DFT results

Within PET-OMat-S (machine-learned potential), Co$_{2}$Cu$_{4}$Al in C2/m, #12 is found to have a lowest optical-branch frequency at the BZ center (negative for an imaginary mode) of 116.7 1/cm. Within GGA-PBEsol, Cu$_{3}$Ir$_{4}$ in I4/mmm, #139 is found to have a lowest optical-branch frequency at the BZ center (negative for an imaginary mode) of 54.37 1/cm. Within GGA-PBEsol, SrAu4Bi4 in I4/m is found to have a lowest optical-branch frequency at the BZ center (negative for an imaginary mode) of 35.88 1/cm. PuGe$_{2}$ in P6/mmm, #191 was studied in DFT-LDA (remark: not the ground state), where its lowest optical-branch frequency at the BZ center (negative for an imaginary mode) equals -26.33 1/cm.